First-principles data

DFT (r2SCAN) run on amorphous InGaZnO4, H atom (neighbours Ga at 1.69 Å (which has 4 O), In at 2.23 Å (5 O); nearest O at 2.52 and 2.54 Å) at an O vacancy holding one H (charge +1; as H on metal; the missing O was bonded to 2 In, 1 Ga and 1 Zn; nearest metals Ga at 2.0 Å, In at 2.3 Å, Zn at 2.3 Å, In at 2.4 Å and Zn at 3.3 Å) (remark: such values missed their lab check, which had only other elements; a learned potential made the glass) finished: ²H quadrupole coupling constant C_Q = 0.048 MHz, EFG tensor asymmetry = 0.39